Simulation summary

With HSE06, we obtain for antifluorite silver telluride (remark: without spin-orbit coupling) a theoretical energy gap of 0.1 eV. Experiment gives Ag2Te (P21/c) a band gap of 0.03 eV (p-type sample, from transport analysis assuming acoustic phonon scattering (r = 0)).
Calculations on cubic Laves phase Fe2Gd with r2SCAN yield a theoretical energy gap of 0.0 eV.
Calculations on EuSr2SbO6 (space group P2_1/c, #14) with r2SCAN yield a theoretical energy gap of 0.6 eV.
With G0W0 with spin-orbit coupling, we obtain for Ba2HgTeO6 (space group R-3) a theoretical energy gap of 1.9 eV.